triclinic AlInCu₂S₂TeSe (P1, #1), superlattice with 3/3 periodicity by r²SCAN => average bond length from Te to its 4 closest atoms 2.634 Å